r2SCAN with HSE06 band edges gives W₃Ni on Al₂O₃ (remark: a learned potential made the glass; doubtful) a Schottky barrier Φp of 4.213 eV. r2SCAN+rVV10 with HSE06 band edges predicts that Cu(111)/BaMg₂P₂(0001) (remark: this method failed a lab check: a barrier's change between two metals on one substrate) has a Schottky barrier Φn of 0.35 eV and a Schottky barrier Φp of 1.40 eV.